DFT results

With DFT (r2SCAN), we obtain for a (101)-oriented Cu3 La1 O7 Pb2 surface [Pmmm] (remark: perhaps lowered by a distortion) a γ_surf of 0.5 J m⁻².
With DFT (r2SCAN), we obtain for N4 Nb1 Ti4 [Cm] a ΔH_f of -1.7 eV/atom.
With r2SCAN+rVV10, we obtain for a (01-15)-oriented Cs1 Gd2 Na1 S4 surface [R-3m] a γ_surf of 0.7 J m⁻².
Calculations on As1 Pa2 Sb1 [R-3m] with r2SCAN+rVV10 yield an atomic volume of 26 Å³ per atom.
Calculations on Be1 Cd2 Hg1 Te4 [P-4m2] with r2SCAN with spin-orbit coupling yield a r2SCAN spin splitting at the valence band maximum of 0.000 meV, a linear-in-k spin-splitting parameter of the valence band edge from r²SCAN of 0.09 eV Å, a Rashba-like share of the spin pattern at the top of the valence band (r2SCAN meta-GGA) of 0.00 %, a r2SCAN spin splitting at the conduction band minimum of 0.000 meV and a r²SCAN linear spin-splitting constant α_CBM of 0.23 eV Å.
With HSE06 with spin-orbit coupling where it matters, at 300 K, we obtain for Al1 As1 Se1 Zn1 [Pmm2] a hole density-of-states effective mass (HSE06) of 0.79 m₀.
With r2SCAN+U+rVV10, we obtain for a (100)-oriented Ni1 O3 Sr1 surface [C2/m] (NSP calculation) an ionisation energy of 4.7 eV.
With DFT (r2SCAN), we obtain for a (021)-oriented Co1 F4 Na2 surface [Pbam] a γ_surf of 0.7 J m⁻².
With r2SCAN+rVV10, we obtain for the (321) surface of Cs3TlI4 [Im-3m] (remark: perhaps lowered by a distortion) a γ_surf of 0.2 J m⁻².
Calculations on a (231)-oriented Al4 Si1 Te4 surface [I-4] with DFT (r2SCAN) (remark: perhaps lowered by a distortion) yield a γ_surf of 0.5 J m⁻².
With DFT (r2SCAN), we obtain for a (201)-oriented fct CoPt surface a γ_surf of 2.0 J m⁻².
With DFT (r2SCAN), we obtain for the (112) surface of ZnAl2SnN4 [I-4] (remark: may be polar) a γ_surf of 2.5 J m⁻².
Calculations on a (041)-oriented Ga2 Hf1 Mo1 Ta8 surface [Cccm] with DFT (r2SCAN) yield a γ_surf of 2.4 J m⁻².
Calculations on Cl2 Li2 Se2 Sn1 [R-3m] with DFT (r2SCAN) yield a density of 3.32 g/cm³, a ΔE vs. competing phases of 79 meV/atom and an E_coh per atom of 3.30 eV/atom.
With optB86b-vdW, we obtain for Ba1 Se2 [P63/mmc] a magnetic moment per atom of 0.0 μ_B/atom.
Calculations on C1 S2 Sc3 [C2/m] with DFT (r2SCAN) yield a density of 3.64 g/cm³, a ΔE vs. competing phases of -21 meV/atom, an E_coh per atom of 6.04 eV/atom and a Fermi-level density of states of 0.31 per eV per atom.